{"formula": "BaAuFeF6", "sg": "C2, #5", "xc": "vdW-DF-cx", "magnetic moment [μB per atom]": 0.56}
{"formula": "GdNi2Pd2In", "sg": "Imm2, #44", "xc": "AM05+U", "magnetic moment [μB per atom]": 1.17}
{"formula": "MnTe2S6", "sg": "C2/m", "case": "sheet, 2 layers", "xc": "HSE", "magnetic moment [μB per atom]": 0.33}
{"formula": "ErSnGe", "sg": "Cmcm, #63", "xc": "GGA-PBEsol", "magnetic moment [μB per atom]": 0.86}
{"formula": "Ru4FeIr4", "sg": "I4/mmm, #139", "case": "(101) face, 10.2 Å film", "xc": "HSE", "magnetic moment [μB per atom]": 0.57}
{"formula": "FeCr2S4", "sg": "C2/m, #12", "case": "(001) face, 15.3 Å film", "xc": "HSE", "magnetic moment [μB per atom]": 1.01}
{"formula": "Co2Cu5", "sg": "Immm, #71", "xc": "GGA-PBEsol", "magnetic moment [μB per atom]": 0.43}
{"formula": "PrPd2Si2", "sg": "I4/mmm, #139", "xc": "HSE", "remark": "not the ground state", "magnetic moment [μB per atom]": 0.41}